## RbMnSb [P4/nmm], in the CsMnSb lattice
r²SCAN results
transverse speed of sound in a polycrystal: 1.659 km/s
elastic Debye temperature: 165.9 K

## Hf₂Ti₅IrSi₈ [Pm], under biaxial strain of +3.6% in the (010) plane, other dimensions fixed
LDA results
computed band gap: 0.00 eV

## In₃Ga₃N₄Sb₂ [Cm]
vdW-DF results
volume: 20.2 Å³/atom

## Mn₂RuPtP₂ [Pmn2₁]
optB88-vdW results
density of states within about 0.4 eV of the Fermi level: 0.477 states/eV per atom
spin polarisation near the Fermi level: -22.00 %
largest spin moment on one atom: 2.991 μB

## B82 Ni₂In
PBE results
lattice constant a: 4.319 Å
lattice constant c: 5.256 Å
density: 9.082 g/cm³
mean distance to the nearest neighbour: 2.538 Å
shortest distance from Ni to its first shell of neighbours: 2.493 Å
longest distance from Ni to its first shell of neighbours: 2.819 Å
experiment: a = 4.18, c = 5.13 Å (B82)

## Ba2ZrPbO6 [P4/mmm], -0.5% biaxial strain in the (110) plane
HSE06@PBE results
computed smallest direct gap: 3.158 eV

## Pt₇Si₄ [Imm2], P = 2 GPa
PBEsol results
computed band gap: 0.00 eV

## calcium cyanamide [R-3m]
GLLB-SC results
computed smallest direct gap: 7.365 eV